DFT results

According to PET-MAD-S 1.6 (machine-learned potential), HgLa2Rh3 in R-3m has an elastic tensor component C44 of 29.80 GPa, a Poisson's ratio (Hill) of 0.343, a longitudinal sound velocity vl (polycrystalline) of 3.939 km s⁻¹, a vt (polycrystal) of 1.927 km s⁻¹ and a Debye temperature (elastic) of 236.9 K.
At the PBEsol level, BrF2I3Rb2 in I4mm shows an elastic tensor component C44 of -1.81 GPa.